{"formula": "reaction Rh(EtCp)(chd)* + O* → Rh(EtCp)* + cyclo[CH(O)CHCH2CH2CHCH]* on Rh(100)", "case": "chd: 1,3-cyclohexadiene", "xc": "harmonic transition-state theory on optB88-vdW//rev-vdW-DF2", "remark": "the same calculation in rev-vdW-DF2 missed its lab check on barriers; the path may rise further; only an estimate, as no saddle converged", "base-10 logarithm of the per-site forward rate constant in s⁻¹ at 200 °C and unit coverages": 7.3, "base-10 logarithm of the per-site forward rate constant in s⁻¹ at 300 °C and unit coverages": 8.2, "base-10 logarithm of the per-site forward rate constant in s⁻¹ at 400 °C and unit coverages": 8.9, "log10 of the reverse rate coefficient in s⁻¹ per surface site at 300 °C, for unit coverages of the reacting species": -7.9}